Calculations on Pd7In [I4/mmm] (-3% uniaxial strain along [001]) with r2SCAN yield a mean transverse strain of 1.390 %.
Calculations on PtZn2Ag2 [Cm] with PET-OMAD-S (machine-learned potential) yield a bulk modulus of 133 GPa.
Calculations on orthorhombic Al5As3PSb [No. 44] (same cell size and shape as Ga5PAs3Sb) with HSE12s+SOC yield a computed band gap of 1.49 eV.
Calculations on tetragonal AlNd2Ni4Si3 [No. 115] with PET-OMat-S (machine-learned potential) yield a formation energy of -0.77 eV/atom.